First-principles data

1. rhombohedral AlInAg2Sc4 (space group R-3m, No. 166): PET-OMat-S (machine-learned potential) ΔHf -0.37 eV atom⁻¹
2. monoclinic K2Ge2F4ICl (space group Pm, No. 6): DFT (r2SCAN) calculated band gap 3.68 eV
3. tetragonal InRuMn2N (space group P4/mmm, No. 123): SCAN (remark: doubtful) ΔHf -0.19 eV atom⁻¹
4. orthorhombic Zn11Mn3 (space group Immm, No. 71): optPBE-vdW magnetic moment per atom 0.57 μ_B/atom
5. cubic BiInCs2Br6 (space group Fm-3m, No. 225), +2% biaxial strain in the (001) plane, other dimensions held: DFT (r2SCAN) directional harmonic mean hole mass ⟨1/mh*⟩⁻¹ 0.109 mₑ, strain energy Es 3.840 meV/atom, mean in-plane normal stress in the tension-positive convention 0.757 GPa
6. orthorhombic AlCo3Mn2 (space group Cmmm, No. 65): DFT-PBEsol N(E) within ~0.2 eV of EF 0.437 states/eV per atom, spin polarization near the Fermi level 89.15 %, largest local spin magnetic moment μ_spin 2.645 μB
7. HfFeGa2 (space group Cmcm): hybrid DFT (HSE06) N(E) within ~0.2 eV of EF 0.280 states/eV per atom, spin polarization near the Fermi level 13.97 %, largest local spin magnetic moment μ_spin 2.770 μB
8. monoclinic ZnAgLaSr (space group Pm, No. 6): r2SCAN+SOC N(E) within ~0.4 eV of EF 0.884 states/eV per atom